{"compound": "amorphous InGaZnO4", "system": "Zn atom (neighbours O at 1.81, 1.82 and 2.05 Å; nearest metal Ga at 2.94 Å; 2.38 Å from the defect) at an O vacancy (charge +1; the missing O was bonded to 2 Ga and 1 Zn; nearest metals Ga at 1.8 Å, Ga at 1.8 Å, Zn at 2.4 Å, Ga at 3.9 Å and In at 3.9 Å)", "method": "HSE06 on r²SCAN geometries", "remark": "not checked against measurements; a learned potential made the glass; the isotropic part lacks core polarization; this form is never the stable one in HSE06", "a_iso(⁶⁷Zn) [MHz]": -5.7, "smallest-magnitude ⁶⁷Zn A-tensor principal component [MHz]": -2.8, "⁶⁷Zn hyperfine coupling Ayy (intermediate-magnitude principal value) [MHz]": -6.3, "principal ⁶⁷Zn HFCC (largest in magnitude) [MHz]": -8.1}
{"compound": "amorphous GaZnO_x (Ga/Zn = 1/5)", "system": "Zn atom (neighbours O at 1.91, 1.98 and 2.05 Å; nearest metal Zn at 2.81 Å; 2.03 Å from the defect) with the most spin in its sphere at an O vacancy holding one H (charge 0; as H on metal; the missing O was bonded to 5 Zn; nearest metals Zn at 2.0 Å, Zn at 2.2 Å, Zn at 2.2 Å, Zn at 2.4 Å and Zn at 2.4 Å)", "method": "LAK on r²SCAN geometries", "remark": "not checked against measurements; a learned potential made the glass; it may ionize in a larger cell; the isotropic part lacks core polarization; this form is never the stable one in HSE06", "a_iso(⁶⁷Zn) [MHz]": 342, "smallest-magnitude ⁶⁷Zn A-tensor principal component [MHz]": 329, "⁶⁷Zn hyperfine coupling Ayy (intermediate-magnitude principal value) [MHz]": 333, "principal ⁶⁷Zn HFCC (largest in magnitude) [MHz]": 363}
{"compound": "amorphous GaZnO_x (Ga/Zn = 1/1)", "system": "Zn atom (neighbours O at 1.94, 2.00, 2.02 and 2.03 Å; nearest metal Zn at 2.78 Å; 4.99 Å from the defect) at an O vacancy holding one H (charge 0; as H on metal; the missing O was bonded to 1 Ga and 3 Zn; nearest metals Ga at 1.9 Å, Zn at 2.4 Å, Zn at 2.6 Å, Ga at 2.8 Å and Zn at 2.9 Å)", "method": "LAK on r²SCAN geometries", "remark": "not checked against measurements; a learned potential made the glass; the isotropic part lacks core polarization; this form is never the stable one in HSE06", "a_iso(⁶⁷Zn) [MHz]": -11.6, "smallest-magnitude ⁶⁷Zn A-tensor principal component [MHz]": -7.7, "⁶⁷Zn hyperfine coupling Ayy (intermediate-magnitude principal value) [MHz]": -12.3, "principal ⁶⁷Zn HFCC (largest in magnitude) [MHz]": -15.0}
{"compound": "amorphous InGaZnO_x (In/Ga/Zn molar ratio 1/1/2)", "system": "Zn atom (neighbours O at 1.87, 1.91 and 1.97 Å; nearest metal Ga at 3.05 Å; 2.57 Å from the defect) at an O vacancy (charge +1; the missing O was bonded to 2 Ga and 1 Zn; nearest metals Ga at 1.9 Å, Zn at 2.6 Å, Ga at 2.9 Å, Zn at 3.1 Å and Zn at 3.2 Å)", "method": "HSE06 on r²SCAN geometries", "remark": "not checked against measurements; a learned potential made the glass; the isotropic part lacks core polarization; this form is never the stable one in HSE06", "a_iso(⁶⁷Zn) [MHz]": 17.6, "smallest-magnitude ⁶⁷Zn A-tensor principal component [MHz]": 14.7, "⁶⁷Zn hyperfine coupling Ayy (intermediate-magnitude principal value) [MHz]": 16.1, "principal ⁶⁷Zn HFCC (largest in magnitude) [MHz]": 21.9}
{"compound": "amorphous InGaZnO_x (In/Ga/Zn molar ratio 1/3/6)", "system": "Zn atom (neighbours O at 1.97, 2.03, 2.09 and 2.10 Å; H at 1.70 Å; nearest metal Zn at 2.95 Å; 1.7 Å from the defect) at interstitial H (charge 0; as H on metal; nearest metals Zn at 1.7 Å, In at 2.3 Å, Zn at 2.5 Å, Ga at 2.6 Å and Ga at 3.2 Å)", "method": "r2SCAN", "remark": "a learned potential made the glass; the structure isn't a minimum in HSE06; the isotropic part lacks core polarization; this form is never the stable one in HSE06", "a_iso(⁶⁷Zn) [MHz]": -55.7, "smallest-magnitude ⁶⁷Zn A-tensor principal component [MHz]": -39.9, "⁶⁷Zn hyperfine coupling Ayy (intermediate-magnitude principal value) [MHz]": -55.5, "principal ⁶⁷Zn HFCC (largest in magnitude) [MHz]": -71.7}
{"compound": "amorphous GaZnO_x (Ga/Zn = 1/2)", "system": "Zn atom (neighbours O at 1.96, 1.96, 2.06 and 2.07 Å; nearest metal Zn at 2.88 Å; 4.1 Å from the defect) at an O vacancy (charge +1; the missing O was bonded to 1 Ga and 3 Zn; nearest metals Ga at 1.9 Å, Zn at 2.2 Å, Zn at 2.3 Å, Zn at 2.5 Å and Zn at 3.5 Å)", "method": "HSE06 on r²SCAN geometries", "remark": "not checked against measurements; a learned potential made the glass; it may ionize in a larger cell; the isotropic part lacks core polarization; this form is never the stable one in HSE06", "a_iso(⁶⁷Zn) [MHz]": 13.2, "smallest-magnitude ⁶⁷Zn A-tensor principal component [MHz]": 12.7, "⁶⁷Zn hyperfine coupling Ayy (intermediate-magnitude principal value) [MHz]": 13.0, "principal ⁶⁷Zn HFCC (largest in magnitude) [MHz]": 13.9}
{"compound": "amorphous InGaZnO_x (In/Ga/Zn molar ratio 1/1/4)", "system": "Zn atom (neighbours O at 1.86, 1.96 and 2.13 Å; H at 1.67 Å; nearest metal Ga at 2.68 Å; 1.67 Å from the defect) at interstitial H (charge 0; as H on metal; nearest metals Zn at 1.7 Å, Zn at 1.7 Å, Zn at 3.3 Å, Ga at 3.4 Å and In at 3.5 Å)", "method": "r2SCAN", "remark": "a learned potential made the glass; the structure isn't a minimum in HSE06; the isotropic part lacks core polarization; this form is never the stable one in HSE06", "a_iso(⁶⁷Zn) [MHz]": -8.9, "smallest-magnitude ⁶⁷Zn A-tensor principal component [MHz]": 7.6, "⁶⁷Zn hyperfine coupling Ayy (intermediate-magnitude principal value) [MHz]": -12.4, "principal ⁶⁷Zn HFCC (largest in magnitude) [MHz]": -21.9}
{"compound": "amorphous In-Zn oxide (In:Zn = 1:5)", "system": "Zn atom (neighbours O at 1.94, 1.98 and 2.02 Å; H at 1.68 Å; nearest metal Zn at 2.97 Å; 1.68 Å from the defect) at interstitial H (charge 0; as H on metal; nearest metals Zn at 1.7 Å, Zn at 1.7 Å, In at 2.8 Å, Zn at 3.0 Å and In at 3.0 Å)", "method": "LAK on r²SCAN geometries", "remark": "a learned potential made the glass; the structure isn't a minimum in HSE06; the isotropic part lacks core polarization; this form is never the stable one in HSE06", "a_iso(⁶⁷Zn) [MHz]": -6.3, "smallest-magnitude ⁶⁷Zn A-tensor principal component [MHz]": 1.3, "⁶⁷Zn hyperfine coupling Ayy (intermediate-magnitude principal value) [MHz]": -9.3, "principal ⁶⁷Zn HFCC (largest in magnitude) [MHz]": -11.1}
{"compound": "amorphous InGaZnO_x (In/Ga/Zn molar ratio 5/1/6)", "system": "Zn atom (neighbours O at 1.91, 1.94, 1.96 and 2.37 Å; nearest metal Zn at 2.72 Å; 3.84 Å from the defect) at an O vacancy holding one H (charge 0; as H on metal; the missing O was bonded to 3 In and 1 Zn; nearest metals Zn at 1.9 Å, In at 2.5 Å, Zn at 2.6 Å, In at 2.6 Å and In at 2.8 Å)", "method": "HSE06 on r²SCAN geometries", "remark": "not checked against measurements; a learned potential made the glass; the structure isn't a minimum in HSE06; it may ionize in a larger cell; the isotropic part lacks core polarization; this form is never the stable one in HSE06", "a_iso(⁶⁷Zn) [MHz]": 121, "smallest-magnitude ⁶⁷Zn A-tensor principal component [MHz]": 115, "⁶⁷Zn hyperfine coupling Ayy (intermediate-magnitude principal value) [MHz]": 117, "principal ⁶⁷Zn HFCC (largest in magnitude) [MHz]": 130}